When a (01-12)-oriented C12H24INaO6 surface in R-3 (H termination above H, H (out of HC), HC2O (out of H2C2O), O, H, HC (out of H3C) and H, from the bulk band edges) is calculated with r²SCAN+rVV10, the ionization energy is 4.9 eV. We ran HSE06 hybrid DFT on a (010)-oriented SrGa2O4 surface in Ama2 (Sr2O2 termination above Ga2O2, from the bulk band edges) and found that its ionization energy is 6.5 eV. We ran r²SCAN+U on the (100) surface of NaVSi2O6 in C2/c (ending in half a plane of NaV over O, from the bulk band edges) and found that its ionization energy is 3.5 eV. When a (10-12)-oriented YScO3 surface in P6_3/mmc (half a plane of O termination above ScO, from the bulk band edges) is calculated with HSE06 hybrid DFT, the ionization energy is 7.0 eV. We ran r²SCAN+rVV10 on the (10-1) surface of Sb4Se3S3 in P21/m (ending in Se over Se, from the bulk band edges) and found that its ionization energy is 5.8 eV. When a (10-11)-oriented Sr2RhRuO6 surface in R-3 (half a plane of Rh termination above O, from the bulk band edges) is calculated with r2SCAN meta-GGA, the ionization energy is 4.1 eV. When the (001) surface of ZnSn2O5 in Cmcm (ending in ZnO over O, from the bulk band edges) is calculated with HSE06 hybrid DFT, the ionization energy is 6.6 eV. We ran r²SCAN+rVV10 on a (110)-oriented ordered Mg0.25Hg0.75Te surface in P-43m (MgHgTe2 termination above Hg2Te2, from the bulk band edges) and found that its ionization energy is 5.3 eV. When a (110)-oriented Ag2SnTeSe2 surface in Cmc2_1 (AgSnTeSe termination above Ag, from the bulk band edges) is calculated with r²SCAN+rVV10, the ionization energy is 5.3 eV. We ran r2SCAN meta-GGA on a (10-10)-oriented ordered Mg0.5Hg0.5S surface in P3m1 (MgS termination above HgS, from the bulk band edges) and found that its ionization energy is 5.9 eV. We ran r2SCAN meta-GGA on the (001) surface of AgBi3O2(PO4)2 in P1 (ending in Ag over O, from the bulk band edges) and found that its ionization energy is 5.4 eV. We ran HSE06 hybrid DFT on the (30-1) surface of PrHo3S6 in P21/m (ending in S over 2 S, from the bulk band edges) (remark: 4f levels left out) and found that its ionization energy is 6.7 eV. When a (010)-oriented Sr2Sn(Se4)(OH)6·6H2O surface in P-1 (H termination above half a plane of O and H, from the bulk band edges) is calculated with HSE06 hybrid DFT, the ionization energy is 5.3 eV. We ran HSE06 hybrid DFT on a (001)-oriented orthorhombic LaInO3 surface (2 O termination above O, from the bulk band edges) and found that its ionization energy is 6.4 eV. We ran HSE06 hybrid DFT on a (010)-oriented β-BaCu4S3 surface (Ba termination above 2 S, from the bulk band edges) and found that its ionization energy is 3.1 eV. When a (10-10)-oriented Ca3Fe3SbSi2O14 surface in P321 (O termination above Ca, from the bulk band edges) is calculated with HSE06 hybrid DFT, the ionization energy is 8.5 eV. When the (001) surface of Hf7ZrO16 in P1 (ending in 2 O over 2 O, 2 Hf, 2 Hf, 2 O, 2 O, 2 O, 2 O and HfZr, from the bulk band edges) is calculated with HSE06 hybrid DFT, the ionization energy is 8.8 eV. When the (100) surface of Zn2Fe3VO8 in C2/m (ending in Zn over Fe2O4, from the bulk band edges) is calculated with r²SCAN+U, the ionization energy is 4.2 eV. We ran HSE06 hybrid DFT on a (110)-oriented BaHo2PdO5 surface in P4/mbm (half a plane of Ba2O2 termination above Ho, from the bulk band edges) (remark: 4f levels left out) and found that its ionization energy is 4.0 eV. When the (10-17) surface of SiAsTe3 in R-3 (ending in Te over Te (out of SiTe), Si (out of SiTe), As, Te and Te, from the bulk band edges) is calculated with r²SCAN+rVV10, the ionization energy is 4.9 eV. We ran r2SCAN meta-GGA on a (001)-oriented CuCrZrS4 surface in Imma (Cu termination above Cr2S4, from the bulk band edges) and found that its ionization energy is 5.5 eV. We ran r²SCAN+rVV10 on the (100) surface of Zn2Sn2Sb3As in C2 (ending in half a plane of Sb over ZnSn, from the bulk band edges) and found that its ionization energy is 4.7 eV. We ran HSE06 hybrid DFT on the (310) surface of quadruple perovskite CaCu3Mn4O12 in Im-3 (ending in 2 Cu (out of Cu2Mn2) over 3 O, from the bulk band edges) and found that its ionization energy is 5.9 eV. We ran r²SCAN+U+rVV10 on a (0001)-oriented CdI2-type VI2 surface (I termination above V, from the bulk band edges) and found that its ionization energy is 5.8 eV. We ran HSE06 hybrid DFT on a (110)-oriented Cu2ZnSiSe3S surface in Cm (half a plane of Zn termination above Se, from the bulk band edges) and found that its ionization energy is 5.5 eV. When a (001)-oriented MgSi2B12 surface in Pnma (MgB6 termination above Si, from the bulk band edges) is calculated with r2SCAN meta-GGA, the ionization energy is 5.3 eV. We ran r2SCAN meta-GGA on a (10-1)-oriented ScV3O9 surface in C2/c (half a plane of O termination above VO, O and O, from the bulk band edges) and found that its ionization energy is 9.4 eV. When a (100)-oriented NaSrBO3 surface in P2_1/c (O termination above O and NaSrB, from the bulk band edges) is calculated with r2SCAN meta-GGA, the ionization energy is 5.6 eV. We ran r2SCAN meta-GGA on a (100)-oriented Zn3Mo2O9 surface in P2_1/m (O termination above Mo, from the bulk band edges) and found that its ionization energy is 7.8 eV. We ran r²SCAN+U on the (01-12) surface of Sr4NiO6 in R-3c (ending in half a plane of Sr over O, from the bulk band edges) and found that its ionization energy is 2.5 eV. We ran HSE06 hybrid DFT on a (40-1)-oriented TiGeTe6 surface in C2/m (Te termination above half a plane of Te, Te, half a plane of Te and Te, from the bulk band edges) and found that its ionization energy is 4.9 eV. We ran HSE06 hybrid DFT on a (100)-oriented maricite-type AgMgVO4 surface (O termination above V, Ag and 3 O, from the bulk band edges) and found that its ionization energy is 8.5 eV.